Simulation summary

r²SCAN on r²SCAN+rVV10 geometries predicts that a surface Ta atom (bonded to 10 Ta, and to O and Ru of the adsorbate; 0.1 Å above the adsorbate-free surface's top heavy atom) beside reacted RuO4 (split into ORu (on Ta) and 3 × O (on Ta)) on pristine tantalum (110) substrate (surface concentration Γ = 0.81 nm⁻²) (remark: other products may be lower) has a Bader charge of Ta (ground state) of 0.62 e and a Bader charge of Ta (with the core hole, counting its charge) of -0.12 e.